Formula & Space group & Case & Functional & Result & measured \\
\hline
U3RuRh2Sn3 & P-6 & +1% equibiaxial strain in (0001) & PBEsol & net magnetic moment μ 0.61 μ_B/atom & - \\
ordered RbO4I0.5Br0.5 & I-4m2 & - & HSEsol & calculated minimum direct band gap 4.618 eV & - \\
Rh6PtCu & C2/m & - & MACE-MPA-0 (machine-learned potential) & volume per atom 14.1 Å³ per atom & - \\
CoPt5 & Cmmm & - & LAK & net magnetic moment μ 0.71 μ_B/atom & - \\
Zr3NbAl2C2 & P3m1 & - & HSE06 & ΔHf -0.76 eV atom⁻¹ & - \\
MgCdHg4Se2Te4 & C2 & - & DD-RSH-CAM & calculated minimum direct band gap 2.105 eV & - \\
YTe & P-6m2 & - & HISS & calculated band gap Eg 0.00 eV & YTe (Fm-3m): band gap 0 eV (a metal, no gap) \\
Mg6GeO8 & Fm-3m & under biaxial strain of +1.6% in the (001) plane, other dimensions fixed & DD-r2SCANH & calculated band gap Eg 7.74 eV & - \\